Simulation summary

We ran DFT-r2SCAN on a vacant Si site near the boundary between SiO2 and a Si(111) substrate (1.9 Å from interface 1 into the Si, bonded to 4 Si atoms) (remark: one site in one model; one charge is only metastable; a nearby site is lower; a lower state of another sort isn't counted; the same calculation in HSE06 missed its lab check) and found that its defect level (+1/0) above EV of silicon is -0.02 eV and its defect level (0/-1) above EV of silicon is 0.80 eV.

When interstitial O near the interface of HfSiO4 on Si(001) (0.8 Å into the amorphous HfSiO4 from interface 2, the lower (001) face of Si against HfSiO4, bonded to 2 Hf at charge 0, bonded to 1 Hf + 1 Si at charge -2) is calculated with TASK (remark: one site in one model; includes a wider rearrangement of the stack; the defect moves or rebonds away from this site; its depth differs with its charge; the same calculation in HSE06 missed its lab check), the defect level (0/-2) above EV of silicon is 0.12 eV.

We ran TASK on a regular Si-Si bond with added N near the interface of Si4O5N2 on Si(001) (within non-crystalline Si4O5N2, 0.1 Å from interface no. 2) (remark: one site in one model; one charge is only metastable; the defect moves or rebonds away from this site; the same calculation in HSE06 missed its lab check) and found that its defect level (+1/0) above EV of silicon is -0.08 eV.